Simulation summary

thermal ALD of NiSi on Ni/Si-terminated NiSi(010) (axes b < a < c) from Ni(dmap)2, then Si2H6, doses: 10 Pa for 2 s then 100 Pa for 10 s, with 5 s purges, dmap: 1-dimethylamino-2-propoxide by a mean-field microkinetic model on r²SCAN+rVV10//rev-vdW-DF2 (worse than guessing on published processes) (remark: this model missed its lab check; growth from the precursor alone may be false; the precursor already loosens a ligand as it lands; the model has no sink for the precursor's carbon, so any that stays limits growth; saturation is unsure, as dense layers rebuild the surface; unlimited, CVD-like growth from an endless supply of gas, off the film's composition, with solid C favoured; the amount may depend on the film's assumed reach) → net Ni growth per cycle (200 °C) 44 atoms/nm², net Si growth per cycle (200 °C) 88 atoms/nm², net Ni growth per cycle (300 °C) 56 atoms/nm², net Si growth per cycle (300 °C) 110 atoms/nm², net Ni growth per cycle (400 °C) 86 atoms/nm², net Si growth per cycle (400 °C) 170 atoms/nm²
ABC-type thermal ALD of Ni on Ni(111) (A = NiCl$_{2}$, B = CH$_{3}$CH$_{2}$I, C = H$_{2}$), doses: 10 Pa for 2 s then 100 Pa for 10 s then 100 Pa for 10 s, with 5 s purges by a mean-field microkinetic model on rev-vdW-DF2 (worse than guessing on published processes) (remark: this model missed its lab check; growth may be false or begin too cold, as the functionals may put it too far downhill; self-limited growth; growth may be false, as a reactant would probably just condense) → net Ni growth per cycle (200 °C) 1.4 atoms/nm²